Computed values

* H interstitial in amorphous In-Sn-O (In:Sn = 5:1), mean over O sites bonded to 2 In + 2 Sn: r2SCAN (remark: a learned potential made the glass; not checked against measurements) relative energy with respect to the average oxygen site, charge +1 0.47 eV